Calculated properties

Bi6Se2STe6, sheet
functional: DFT-PBEsol
remark: doubtful: the cell and its end members may not have kept one structure
mixing energy relative to isostructural Bi2SeTe2 and Bi2STe2 sheets: 2.286 meV/atom